crystal  system  functional  remark  net Si gain per ALD cycle at a substrate temperature of 400 °C [atoms/nm²]  net Ti gain per ALD cycle at a substrate temperature of 400 °C [atoms/nm²]
thermal ALD of Ti5Si3 on Si/Ti-terminated Ti5Si3(0001) from Ti(N(CH3)2)2Cl2, then SiH4, then H2  doses: 10 Pa for 2 s then 100 Pa for 10 s then 100 Pa for 10 s, with 5 s purges  a mean-field microkinetic model on optB88-vdW//rev-vdW-DF2 (worse than guessing on published processes)  this model missed its lab check; growth from the precursor alone may be false; the model has no sink for the precursor's carbon, so any that stays limits growth; no growth of Ti5Si3, with solid SiC favoured; that may be false, as this functional puts deposition too far uphill; the precursor alone deposits more if its residues can form a compound  0.00  0.00